DFT results

We ran GGA-PBEsol on monoclinic Ag₂HfS₂Se in No. 12 and found that its mean distance from the Ag site to its 7 nearest neighbours is 2.768 Å.